With harmonic transition-state theory on r2SCAN+rVV10//rev-vdW-DF2, we obtain for the reaction SiH2N(C(CH3)(NCH3))(CH3)* → SiHN(C(CH3)(NCH3))(CH3)* + H* on Co/Si-terminated CoSi2(110) (remark: the same calculation in rev-vdW-DF2 missed its lab check on barriers) a log10 of the forward rate constant in s⁻¹ (200 °C) of 12.6, a log10 of the forward rate constant in s⁻¹ (300 °C) of 12.7, a log10 of the forward rate constant in s⁻¹ (400 °C) of 12.8 and a log10 of the backward rate constant in s⁻¹ (300 °C, per site at unit coverages) of 12.9.
Calculations on the dissociation of adsorbed CH₃OH into adsorbed CH₂OH and H on CH₂CHCH₂-precovered Ir(211) (1.8 CH₂CHCH₂ per nm²) (simulation cell of 1.09 nm² in the surface plane) with harmonic transition-state theory on r2SCAN+rVV10//rev-vdW-DF2 (remark: the same calculation in rev-vdW-DF2 missed its lab check on clean surfaces' barriers) yield a log10 of the forward rate constant in s⁻¹ (200 °C) of 9.0, a log10 of the forward rate constant in s⁻¹ (300 °C) of 9.6, a log10 of the forward rate constant in s⁻¹ (400 °C) of 10.0 and a log10 of the backward rate constant in s⁻¹ (300 °C, per site at unit coverages) of 1.5.
Calculations on the reaction Ru(C2H5)Cp(CO)2* + O* → Ru(C2H5)Cp(CO)* + CO2* on Ru(10-11) with harmonic transition-state theory on RPBE//rev-vdW-DF2 (remark: the saddle is only one stage's, and another may be higher; the barrier may be far too high, as the path may not begin at the reactant's lowest pose; DFT didn't follow the whole path) yield a log10 of the forward rate constant in s⁻¹ (200 °C, per site at unit coverages) of -5.0, a log10 of the forward rate constant in s⁻¹ (300 °C, per site at unit coverages) of -1.9 and a log10 of the forward rate constant in s⁻¹ (400 °C, per site at unit coverages) of 0.3.
Calculations on the reaction Mo(PhEt)2* → Mo(PhEt)* + PhEt* on Mo(110) precovered with 4.6 H per nm² (1.75 nm² cell, PhEt: ethylbenzene) with harmonic transition-state theory on rev-vdW-DF2 (remark: this method missed its lab check on clean surfaces' barriers; the path may rise further; only an estimate, as no saddle converged; may be too fast, as any rise to the separated fragments isn't counted) yield a log10 of the forward rate constant in s⁻¹ (200 °C) of -0.8, a log10 of the forward rate constant in s⁻¹ (300 °C) of 1.4 and a log10 of the forward rate constant in s⁻¹ (400 °C) of 3.0.
With harmonic transition-state theory on r2SCAN+rVV10//rev-vdW-DF2, we obtain for the reaction BH2Cl* → BH2* + Cl* on Rh(100) (remark: the same calculation in rev-vdW-DF2 missed its lab check on barriers) a log10 of the forward rate constant in s⁻¹ (200 °C) of 12.8, a log10 of the forward rate constant in s⁻¹ (300 °C) of 12.8, a log10 of the forward rate constant in s⁻¹ (400 °C) of 12.8, a log10 of the backward rate constant in s⁻¹ (300 °C, per site at unit coverages) of -1.7 and a log10 of the reaction probability per collision from the gas (300 °C) of 0.0.